Relaxed structures from a DFT study of the etch step (*Ge)2(*GeH)Ge• + HCl(g) → (*Ge)2(*GeH)GeCl + H(g) (the dangling bond taking Cl from HCl) on Ge(100)-(2×1), with one H on each dimer atom

They can include metastable forms, forms that only their symmetry keeps from distorting, and reference structures, such as a clean host or a free molecule. Many lattices were held, and may come from another functional. Learned potentials proposed many of the starting structures, and made any amorphous part.

A slab (1 Cl, 56 Ge and 24 H atoms, net moment 1 μB), relaxed in r2SCAN+rVV10 with the first 32 atoms held:
81
Lattice="11.3135 0 0 0 11.3135 0 0 0 27.5" pbc="T T F"
H 3.677 0.849 6.007
H 9.331 0.846 6
H 4.808 1.98 6.007
H 10.467 1.982 6
H 0.846 3.674 6
H 6.505 3.677 6.007
H 1.982 4.811 6
H 7.637 4.808 6.007
H 3.674 6.503 6
H 9.334 6.505 6.007
H 4.811 7.639 6
H 10.465 7.637 6.007
H 0.849 9.334 6.007
H 6.503 9.331 6
H 1.98 10.465 6.007
H 7.639 10.467 6
Ge 2.828 0 6.937
Ge 8.485 0 6.937
Ge 0 2.828 6.937
Ge 5.657 2.828 6.937
Ge 2.828 5.657 6.937
Ge 8.485 5.657 6.937
Ge 0 8.485 6.937
Ge 5.657 8.485 6.937
Ge 1.414 1.414 8.352
Ge 7.071 1.414 8.352
Ge 4.243 4.243 8.352
Ge 9.899 4.243 8.352
Ge 1.414 7.071 8.352
Ge 7.071 7.071 8.352
Ge 4.243 9.899 8.352
Ge 9.899 9.899 8.352
Ge 11.29 0.024 9.761
Ge 2.809 2.848 9.765
Ge 8.506 2.808 9.765
Ge 0.021 5.634 9.762
Ge 5.634 5.681 9.763
Ge 2.853 8.463 9.763
Ge 8.464 8.504 9.765
Ge 5.68 11.291 9.762
Ge 4.244 1.413 11.099
Ge 7.071 4.248 11.095
Ge 9.899 7.069 11.098
Ge 1.414 9.9 11.088
Ge 9.9 1.415 11.262
Ge 1.416 4.243 11.259
Ge 4.246 7.073 11.265
Ge 7.069 9.897 11.261
Ge 5.668 2.83 12.466
Ge 8.482 5.652 12.473
Ge 0.005 8.485 12.453
Ge 2.827 11.31 12.46
Ge 0.003 2.83 12.721
Ge 2.828 5.661 12.722
Ge 5.66 8.485 12.735
Ge 8.488 11.305 12.72
Ge 1.49 1.331 14.014
Ge 7.004 1.489 14.021
Ge 4.325 4.178 14.025
Ge 9.827 4.32 14.023
Ge 7.146 6.995 14.045
Ge 1.333 7.153 14.015
Ge 9.984 9.815 14.011
Ge 4.151 9.971 14.025
Ge 5.114 0.543 15.257
Ge 3.346 2.312 15.272
Ge 7.967 3.351 15.287
Ge 6.185 5.128 15.319
Ge 10.79 6.186 15.278
Ge 9.029 7.957 15.283
Ge 2.282 9.016 15.287
Ge 0.521 10.786 15.278
H 5.5 0.174 16.723
H 2.973 2.678 16.727
H 8.359 2.956 16.73
H 11.174 5.808 16.728
H 8.69 8.344 16.737
H 2.639 8.636 16.739
H 0.137 11.168 16.727
H 5.62 9.668 17.137
Cl 5.665 8.411 17.424

A slab (1 Cl, 56 Ge and 24 H atoms, net moment 1 μB), relaxed in r2SCAN+rVV10 with the first 32 atoms held:
81
Lattice="11.3135 0 0 0 11.3135 0 0 0 27.5" pbc="T T F"
H 3.677 0.849 6.007
H 9.331 0.846 6
H 4.808 1.98 6.007
H 10.467 1.982 6
H 0.846 3.674 6
H 6.505 3.677 6.007
H 1.982 4.811 6
H 7.637 4.808 6.007
H 3.674 6.503 6
H 9.334 6.505 6.007
H 4.811 7.639 6
H 10.465 7.637 6.007
H 0.849 9.334 6.007
H 6.503 9.331 6
H 1.98 10.465 6.007
H 7.639 10.467 6
Ge 2.828 0 6.937
Ge 8.485 0 6.937
Ge 0 2.828 6.937
Ge 5.657 2.828 6.937
Ge 2.828 5.657 6.937
Ge 8.485 5.657 6.937
Ge 0 8.485 6.937
Ge 5.657 8.485 6.937
Ge 1.414 1.414 8.352
Ge 7.071 1.414 8.352
Ge 4.243 4.243 8.352
Ge 9.899 4.243 8.352
Ge 1.414 7.071 8.352
Ge 7.071 7.071 8.352
Ge 4.243 9.899 8.352
Ge 9.899 9.899 8.352
Ge 11.289 0.024 9.764
Ge 8.507 2.807 9.766
Ge 2.806 2.852 9.764
Ge 0.02 5.636 9.761
Ge 5.632 5.682 9.763
Ge 2.847 8.466 9.765
Ge 8.462 8.507 9.765
Ge 5.678 11.293 9.76
Ge 4.243 1.415 11.093
Ge 7.068 4.247 11.094
Ge 9.899 7.071 11.095
Ge 1.411 9.903 11.097
Ge 9.898 1.415 11.268
Ge 1.41 4.245 11.26
Ge 4.241 7.074 11.265
Ge 7.069 9.904 11.261
Ge 2.828 0.003 12.461
Ge 5.655 2.831 12.461
Ge 8.482 5.659 12.464
Ge 11.311 8.486 12.462
Ge 0.002 2.831 12.729
Ge 2.816 5.666 12.722
Ge 5.649 8.499 12.724
Ge 8.483 11.312 12.73
Ge 1.494 1.334 14.023
Ge 6.984 1.491 14.022
Ge 4.289 4.151 14.012
Ge 9.824 4.33 14.024
Ge 7.164 7.028 14.018
Ge 1.329 7.157 14.027
Ge 9.981 9.819 14.024
Ge 4.157 9.986 14.026
Ge 6.203 5.11 15.204
Ge 5.124 0.533 15.292
Ge 3.351 2.293 15.299
Ge 7.975 3.339 15.283
Ge 10.784 6.19 15.295
Ge 9.024 7.964 15.303
Ge 2.301 9.014 15.292
Ge 0.531 10.783 15.287
H 5.514 0.164 16.74
H 2.968 2.683 16.742
H 11.161 5.802 16.742
H 8.635 8.347 16.747
H 2.685 8.63 16.737
H 0.145 11.17 16.733
H 8.3 3.013 16.757
Cl 5.659 5.637 17.268
H 4.787 6.63 19.392

A slab (1 Cl, 56 Ge and 24 H atoms, net moment 1 μB), relaxed in r2SCAN+rVV10 with the first 32 atoms held:
81
Lattice="11.3135 0 0 0 11.3135 0 0 0 27.5" pbc="T T F"
H 3.677 0.849 6.007
H 9.331 0.846 6
H 4.808 1.98 6.007
H 10.467 1.982 6
H 0.846 3.674 6
H 6.505 3.677 6.007
H 1.982 4.811 6
H 7.637 4.808 6.007
H 3.674 6.503 6
H 9.334 6.505 6.007
H 4.811 7.639 6
H 10.465 7.637 6.007
H 0.849 9.334 6.007
H 6.503 9.331 6
H 1.98 10.465 6.007
H 7.639 10.467 6
Ge 2.828 0 6.937
Ge 8.485 0 6.937
Ge 0 2.828 6.937
Ge 5.657 2.828 6.937
Ge 2.828 5.657 6.937
Ge 8.485 5.657 6.937
Ge 0 8.485 6.937
Ge 5.657 8.485 6.937
Ge 1.414 1.414 8.352
Ge 7.071 1.414 8.352
Ge 4.243 4.243 8.352
Ge 9.899 4.243 8.352
Ge 1.414 7.071 8.352
Ge 7.071 7.071 8.352
Ge 4.243 9.899 8.352
Ge 9.899 9.899 8.352
Ge 11.29 0.023 9.763
Ge 8.508 2.806 9.766
Ge 2.809 2.852 9.765
Ge 0.021 5.635 9.763
Ge 5.633 5.681 9.764
Ge 2.851 8.462 9.764
Ge 8.466 8.504 9.766
Ge 5.681 11.291 9.76
Ge 4.246 1.415 11.094
Ge 7.069 4.247 11.097
Ge 9.902 7.071 11.102
Ge 1.413 9.898 11.09
Ge 9.9 1.414 11.264
Ge 1.416 4.246 11.262
Ge 4.242 7.071 11.267
Ge 7.071 9.898 11.259
Ge 2.828 -0.001 12.452
Ge 5.67 2.828 12.467
Ge 8.488 5.645 12.469
Ge 0.008 8.483 12.466
Ge 0.005 2.832 12.724
Ge 2.824 5.663 12.737
Ge 5.654 8.489 12.727
Ge 8.485 11.308 12.724
Ge 1.497 1.333 14.009
Ge 6.996 1.486 14.025
Ge 4.313 4.162 14.023
Ge 9.83 4.321 14.029
Ge 7.141 6.993 14.026
Ge 1.337 7.159 14.044
Ge 9.981 9.817 14.017
Ge 4.158 9.985 14.016
Ge 5.126 0.528 15.282
Ge 3.356 2.291 15.281
Ge 7.969 3.346 15.284
Ge 6.191 5.12 15.292
Ge 10.783 6.189 15.295
Ge 9.013 7.955 15.279
Ge 2.297 9.036 15.293
Ge 0.524 10.795 15.277
H 5.504 0.142 16.73
H 2.971 2.655 16.729
H 8.351 2.961 16.731
H 11.147 5.81 16.748
H 8.624 8.342 16.725
H 2.679 8.698 16.748
H 0.142 11.185 16.724
H 4.327 5.539 16.85
Cl 3.145 5.728 17.374

A slab (1 Cl, 56 Ge and 24 H atoms, net moment 1 μB), relaxed in r2SCAN+rVV10 with the first 32 atoms held:
81
Lattice="11.3135 0 0 0 11.3135 0 0 0 27.5" pbc="T T F"
H 3.677 0.849 6.007
H 9.331 0.846 6
H 4.808 1.98 6.007
H 10.467 1.982 6
H 0.846 3.674 6
H 6.505 3.677 6.007
H 1.982 4.811 6
H 7.637 4.808 6.007
H 3.674 6.503 6
H 9.334 6.505 6.007
H 4.811 7.639 6
H 10.465 7.637 6.007
H 0.849 9.334 6.007
H 6.503 9.331 6
H 1.98 10.465 6.007
H 7.639 10.467 6
Ge 2.828 0 6.937
Ge 8.485 0 6.937
Ge 0 2.828 6.937
Ge 5.657 2.828 6.937
Ge 2.828 5.657 6.937
Ge 8.485 5.657 6.937
Ge 0 8.485 6.937
Ge 5.657 8.485 6.937
Ge 1.414 1.414 8.352
Ge 7.071 1.414 8.352
Ge 4.243 4.243 8.352
Ge 9.899 4.243 8.352
Ge 1.414 7.071 8.352
Ge 7.071 7.071 8.352
Ge 4.243 9.899 8.352
Ge 9.899 9.899 8.352
Ge 11.289 0.024 9.763
Ge 2.81 2.85 9.764
Ge 8.505 2.808 9.768
Ge 0.022 5.634 9.762
Ge 5.633 5.681 9.765
Ge 2.852 8.461 9.763
Ge 8.464 8.505 9.765
Ge 5.679 11.293 9.762
Ge 4.245 1.416 11.099
Ge 7.067 4.247 11.101
Ge 9.9 7.07 11.097
Ge 1.414 9.9 11.087
Ge 9.898 1.414 11.265
Ge 1.417 4.242 11.259
Ge 4.244 7.072 11.267
Ge 7.071 9.9 11.261
Ge 5.668 2.829 12.476
Ge 8.487 5.648 12.47
Ge 0.002 8.488 12.457
Ge 2.829 11.311 12.455
Ge 0.007 2.827 12.723
Ge 2.827 5.658 12.729
Ge 5.655 8.491 12.729
Ge 8.483 11.311 12.729
Ge 1.5 1.331 14.012
Ge 6.993 1.487 14.037
Ge 4.316 4.17 14.034
Ge 9.832 4.319 14.024
Ge 7.146 7 14.029
Ge 1.333 7.157 14.019
Ge 9.985 9.819 14.019
Ge 4.163 9.989 14.022
Ge 5.121 0.536 15.301
Ge 3.349 2.3 15.288
Ge 7.977 3.348 15.284
Ge 6.197 5.127 15.286
Ge 10.787 6.188 15.285
Ge 9.02 7.957 15.283
Ge 2.301 9.018 15.283
Ge 0.532 10.787 15.283
H 5.496 0.143 16.746
H 2.934 2.678 16.725
H 8.358 2.977 16.733
H 11.17 5.81 16.734
H 8.636 8.34 16.73
H 2.687 8.629 16.729
H 0.15 11.171 16.731
H 5.712 4.304 17.539
Cl 5.503 3.452 18.503

A slab (1 Cl, 56 Ge and 24 H atoms, net moment 1 μB), relaxed in r2SCAN+rVV10 with the first 32 atoms held:
81
Lattice="11.3135 0 0 0 11.3135 0 0 0 27.5" pbc="T T F"
H 3.677 0.849 6.007
H 9.331 0.846 6
H 4.808 1.98 6.007
H 10.467 1.982 6
H 0.846 3.674 6
H 6.505 3.677 6.007
H 1.982 4.811 6
H 7.637 4.808 6.007
H 3.674 6.503 6
H 9.334 6.505 6.007
H 4.811 7.639 6
H 10.465 7.637 6.007
H 0.849 9.334 6.007
H 6.503 9.331 6
H 1.98 10.465 6.007
H 7.639 10.467 6
Ge 2.828 0 6.937
Ge 8.485 0 6.937
Ge 0 2.828 6.937
Ge 5.657 2.828 6.937
Ge 2.828 5.657 6.937
Ge 8.485 5.657 6.937
Ge 0 8.485 6.937
Ge 5.657 8.485 6.937
Ge 1.414 1.414 8.352
Ge 7.071 1.414 8.352
Ge 4.243 4.243 8.352
Ge 9.899 4.243 8.352
Ge 1.414 7.071 8.352
Ge 7.071 7.071 8.352
Ge 4.243 9.899 8.352
Ge 9.899 9.899 8.352
Ge 11.29 0.023 9.762
Ge 8.505 2.808 9.767
Ge 2.81 2.85 9.765
Ge 0.022 5.635 9.763
Ge 5.633 5.68 9.765
Ge 2.852 8.46 9.763
Ge 8.466 8.503 9.765
Ge 5.679 11.292 9.761
Ge 4.246 1.416 11.097
Ge 7.066 4.245 11.101
Ge 9.9 7.069 11.101
Ge 1.414 9.898 11.086
Ge 9.9 1.414 11.262
Ge 1.419 4.246 11.263
Ge 4.241 7.068 11.267
Ge 7.07 9.896 11.258
Ge 2.827 11.312 12.45
Ge 5.661 2.833 12.477
Ge 8.482 5.647 12.473
Ge 0.004 8.485 12.46
Ge 0.008 2.829 12.722
Ge 2.83 5.655 12.74
Ge 5.654 8.485 12.727
Ge 8.482 11.311 12.721
Ge 1.499 1.331 14.009
Ge 6.994 1.486 14.025
Ge 4.319 4.167 14.049
Ge 9.822 4.309 14.026
Ge 7.132 6.988 14.033
Ge 1.342 7.164 14.03
Ge 9.981 9.823 14.011
Ge 4.159 9.983 14.012
Ge 5.126 0.523 15.281
Ge 3.356 2.285 15.285
Ge 7.962 3.345 15.29
Ge 6.183 5.126 15.325
Ge 10.766 6.202 15.261
Ge 8.999 7.971 15.273
Ge 2.296 9.036 15.289
Ge 0.524 10.794 15.276
H 5.503 0.133 16.729
H 2.966 2.626 16.738
H 8.363 2.948 16.73
H 11.128 5.829 16.731
H 8.638 8.343 16.73
H 2.677 8.686 16.742
H 0.14 11.18 16.723
H 1.657 5.769 17.19
Cl 2.927 5.664 17.383

A slab (1 Cl, 56 Ge and 24 H atoms, net moment 1 μB), relaxed in r2SCAN+rVV10 with the first 32 atoms held:
81
Lattice="11.3135 0 0 0 11.3135 0 0 0 27.5" pbc="T T F"
H 3.677 0.849 6.007
H 9.331 0.846 6
H 4.808 1.98 6.007
H 10.467 1.982 6
H 0.846 3.674 6
H 6.505 3.677 6.007
H 1.982 4.811 6
H 7.637 4.808 6.007
H 3.674 6.503 6
H 9.334 6.505 6.007
H 4.811 7.639 6
H 10.465 7.637 6.007
H 0.849 9.334 6.007
H 6.503 9.331 6
H 1.98 10.465 6.007
H 7.639 10.467 6
Ge 2.828 0 6.937
Ge 8.485 0 6.937
Ge 0 2.828 6.937
Ge 5.657 2.828 6.937
Ge 2.828 5.657 6.937
Ge 8.485 5.657 6.937
Ge 0 8.485 6.937
Ge 5.657 8.485 6.937
Ge 1.414 1.414 8.352
Ge 7.071 1.414 8.352
Ge 4.243 4.243 8.352
Ge 9.899 4.243 8.352
Ge 1.414 7.071 8.352
Ge 7.071 7.071 8.352
Ge 4.243 9.899 8.352
Ge 9.899 9.899 8.352
Ge 11.289 0.025 9.761
Ge 2.809 2.849 9.765
Ge 8.506 2.808 9.765
Ge 0.022 5.633 9.763
Ge 5.633 5.681 9.763
Ge 2.852 8.462 9.762
Ge 8.465 8.503 9.765
Ge 5.681 11.291 9.763
Ge 4.243 1.413 11.097
Ge 7.067 4.245 11.096
Ge 9.9 7.068 11.099
Ge 1.415 9.901 11.086
Ge 9.899 1.416 11.263
Ge 1.415 4.242 11.262
Ge 4.243 7.071 11.265
Ge 7.072 9.896 11.262
Ge 5.665 2.829 12.467
Ge 8.483 5.647 12.472
Ge 0.005 8.487 12.454
Ge 2.826 11.311 12.457
Ge 0.003 2.828 12.727
Ge 2.83 5.655 12.727
Ge 5.656 8.484 12.73
Ge 8.485 11.312 12.722
Ge 1.496 1.33 14.019
Ge 6.993 1.488 14.024
Ge 4.324 4.172 14.032
Ge 9.819 4.311 14.032
Ge 7.141 6.989 14.037
Ge 1.34 7.158 14.015
Ge 9.986 9.822 14.009
Ge 4.162 9.983 14.019
Ge 5.126 0.529 15.284
Ge 3.357 2.297 15.278
Ge 7.958 3.342 15.295
Ge 6.182 5.128 15.329
Ge 10.779 6.198 15.265
Ge 9.012 7.972 15.275
Ge 2.3 9.019 15.284
Ge 0.529 10.784 15.283
H 5.503 0.145 16.734
H 2.971 2.672 16.728
H 8.353 2.93 16.73
H 11.17 5.825 16.727
H 8.655 8.373 16.723
H 2.684 8.632 16.731
H 0.144 11.164 16.732
H 9.538 5.79 17.948
Cl 8.411 5.698 18.559
